Formula	Space group	Case	Method	Remark	Result
MgZrSe2(11-20) surface	P63/mmc	film 9.3 angstroms in thickness	r²SCAN+D3(BJ)+SOC	-	work function 3.56 eV
YScIn2N4(110) surface	P4mm	film 9.4 angstroms in thickness	HSE06 hybrid DFT	-	conduction band minimum below the vacuum level 2.61 eV
AlPSe3	C2/m	As replacing P, 1 of 6 replaced	HSE06+D3(BJ)	-	calculated width of the largest electronic gap close to EF 1.409 eV; calculated E_LUMO − E_HOMO 1.409 eV
Bi3Te2Se2(110) surface	C2/m	film 8.3 angstroms in thickness	DFT (PBEsol)	-	DOS near EF (about ±0.2 eV) 0.253 states/eV per atom
RbInBiH	R3m	Te replacing Bi, 1 of 8 replaced	MACE-MPA-0 (machine-learned potential)	-	substitutional energy -0.80 eV
Y2Sc2GaN5	R-3m	In substituting for Sc, 1 in 6	PET-OMat-S (machine-learned potential)	-	substitutional energy 4.50 eV
Y4AsTe3	I4/mmm	(100) surface, 12.0 Å film	HSE06 hybrid DFT	doubtful: it includes the strain energy of another functional's geometry	surface energy per unit area 0.41 J/m²
InGa5Sb3As3	Pmm2	-	TPSS	-	calculated bandgap energy 0.00 eV
Cs2RbI3	Immm	(100) surface, 10.6 Å film	SevenNet-0 (machine-learned potential)	-	surface energy per unit area 0.11 J/m²
elpasolite Rb2NaNiF6(110) surface	-	film 11.8 angstroms in thickness	r²SCAN+rVV10	-	ionization energy 6.19 eV
UCuSb2	P4/nmm	-	rMS-RPBEl	-	magnetic moment per atom 0.60 μB/atom
YSb4Te7	P-3m1	Si replacing Sb (6-fold site), 1 of 12 replaced	r²SCAN+D3(BJ)	doubtful: it includes the strain energy of another functional's geometry	substitutional energy 0.36 eV
TaNb2WP4	Pmm2	neutral vacancy on the Nb sublattice (site 1 of 2), relative to the pure elements, supercell of 32 atoms	HSE06 hybrid DFT	doubtful: it includes the strain energy of another functional's geometry	energy of formation 4.40 eV
AgZnGaS3	Cm	P substituting for S (next to 1 Ag, 1 Ga and 2 Zn), 1 in 18	PET-OMat-S (machine-learned potential)	-	substitutional energy 1.49 eV
NiCuAl2(11-20) surface	R3m	film 5.5 angstroms in thickness	DFT-LDA	-	calculated bandgap energy 0.00 eV
Y2PtAl(110) surface	P4/mmm	film 5.0 angstroms in thickness	r2SCAN meta-GGA	-	mean nearest-neighbour (NN) spacing 2.873 Å; film thickness (nucleus to nucleus) 2.717 Å; minimum interatomic distance 2.797 Å